Simulation summary

[ωB97X-D3(BJ)] the gas-phase abstraction CrO2Cl2 + H → CrO2Cl + HCl: Cr Hirshfeld charge (first product) = 0.77 e, length of the new hydrogen–chlorine bond in the second reaction product = 1.28 angstrom, Mayer bond order (MBO) of the newly formed H–Cl bond in the second product = 0.99